Calculated properties

1. Os in P63/mmc, Be on Os's site at the I2 stacking fault on (0001): r2SCAN (remark: not checked against measurements; the reference site may not be converged) segregation energy at the site closest to the fault plane (negative = bound) -0.294 eV
2. the gas-phase abstraction Cu(acac)2 + O → Cu(CH3C(O)CHC(CH2)O)(acac) + OH, acac: acetylacetonate: ωB97M-V//ωB97X-D3(BJ) (remark: this method missed its lab check on activation energies) ΔH‡ (298 K, doublet path, vs. separated reactants) 106.6 kJ mol⁻¹